First-principles data

Q: What does rev-vdW-DF2 give for Al(C2H5)3 adsorbed at Al/Ni-terminated NiAl(110) with 1.2 nm⁻² of pre-adsorbed iPr-amd (1.64 nm² cell, iPr-amd: N,N'-diisopropylacetamidinate) (remark: the layer rearranges into a higher form than its reference, and a lower one may exist)?
A: The shortest interfacial Al–Ni bond, adsorbate Al to surface Ni is 2.48 Å, the shortest bond between an Al atom of the adsorbate and an Al atom of the surface is 2.81 Å, the shortest interfacial C–Ni bond, adsorbate C to surface Ni is 2.11 Å, the maximum Al-C bond length within the adsorbate is 2.31 Å, the d_C–C of the adsorbed species is 1.53 Å and the length of the Al–H bond in the adsorbed state is 1.98 Å.